DFT results

According to r²SCAN+rVV10, a freestanding (111)-oriented HfO2 thin film 4 cation layers thick, cut from the ferroelectric orthorhombic Pca2_1 phase (polar axis c, with 1 × (OH⁻ added on the positive face and H⁺ added on the negative face) per 45 Å² cell) (remark: the same calculation in HSE06 missed its lab check; sensitive to the arrangement of H; the k-mesh can miss a band edge) has an ionisation energy (from the bulk band edge, polarization's positive face) of 7.02 eV and an ionisation energy (from the bulk band edge, polarization's negative face) of 6.59 eV.
At the r²SCAN+rVV10 level, a c-ZrO2 (100) slab in vacuum (Fm-3m, 5 cation layers) (bare, held to its symmetry) (remark: the same calculation in HSE06 missed its lab check; keeps its phase only while its symmetry is held; the k-mesh can miss a band edge) shows an ionisation energy (from the bulk band edge, mean of both faces) of 7.91 eV.
At the one-shot HSE06 on r²SCAN+rVV10 orbitals and geometries level, a free-standing (001) film of 6 cation layers cut from non-polar orthorhombic (Pbcn) Hf0.5Zr0.5O2 (indexed on a 5.0 × 5.7 × 5.2 Å cell, Hf and Zr in alternate planes, bare) (remark: not checked against measurements; the k-mesh can miss a band edge) shows an ionisation energy (mean of both faces) of 7.61 eV, an electron affinity (mean of both faces) of 2.38 eV and a calculated band gap (counting any surface states) of 5.23 eV.
At the r²SCAN+rVV10 level, a free-standing (110) film of 10 cation layers cut from zinc blende (F-43m) AlN (indexed on a 4.4 × 4.4 × 4.4 Å cell, 2×2 cell, with 3 H2O taken up on each face per 54 Å² cell) (remark: the same calculation in HSE06 missed its lab check; sensitive to the arrangement of H; the k-mesh can miss a band edge) shows an ionisation energy (from the bulk band edge, mean of both faces) of 6.50 eV.